Calculated properties

formula; space group; case; theory; remark; result
Al₂Pt; Fm3̄m, cubic; Bi on the Pt site (Bi_Pt), rich limits set by the pure elements or spontaneous vacancies, ignoring other compounds; optB86b-vdW on r2SCAN geometries; not checked against measurements; "solution energy (Pt-rich, Bi from bulk Bi) 3.20 eV; solution energy (Al-rich, Bi from bulk Bi) 0.55 eV"
Pd₂Si; P6̄2m, hexagonal; K on the Pd site (K_Pd), the lowest of the inequivalent sites; PBEsol on r2SCAN geometries; not checked against measurements; solution energy (against bulk K and bulk Pd) 2.97 eV
Nb2N; P-31m; Ga on N's site, the lowest of the inequivalent sites; RPBE on r2SCAN geometries; not checked against measurements; solution energy (against bulk Ga and N2) 5.34 eV
TiSi; Pnma, orthorhombic; Au on the Si site (Au_Si); RPBE on r2SCAN geometries; not checked against measurements; solution energy (against bulk Au and bulk Si) 1.43 eV
NbC; Fm3̄m, cubic; Ag on the Nb site (Ag_Nb); PBEsol on r2SCAN geometries; "not checked against measurements; the ideal crystal is unstable in this method"; solution energy (against bulk Ag and bulk Nb) 6.01 eV
interstitial Zr atom in amorphous hydrogenated silicon nitride, a-SiN:H, containing 20 at.% H; -; charge +2, Fermi level at mid-gap, mean over cells' lowest sites; r2SCAN+rVV10 on r2SCAN geometries; "not checked against measurements; the glass is a bond-switching model"; "solution energy (against bulk Zr) -0.02 eV; solution energy (against a free Zr atom) -5.98 eV"
AlOs; Pm3̄m, cubic; Be on the Os site (Be_Os), rich limits set by the pure elements or spontaneous vacancies, ignoring other compounds; r²SCAN; not checked against measurements; "solution energy (Os-rich, Be from bulk Be) 0.70 eV; solution energy (Al-rich, Be from bulk Be) -0.18 eV"
ZrSi₂; Cmcm, orthorhombic; C bound to the Zr vacancy, C next to 3 Si and 1 Zr, including the vacancy's formation, C taken from diamond, removed Zr referred to the pure element; RPBE on rescaled r2SCAN geometries; not checked against measurements; solution energy (without zero-point energy) 4.83 eV